Simulation summary

When Co4Ni3Pt2Cu (Cm) is calculated with DFT (PBEsol), the total magnetic moment per atom is 0.95 μB per atom.

We ran HSE06 hybrid DFT on a Co2Ag3Cu(11-20) slab (P3m1) (film 6.7 angstroms in thickness) and found that its total magnetic moment per atom is 0.68 μB per atom.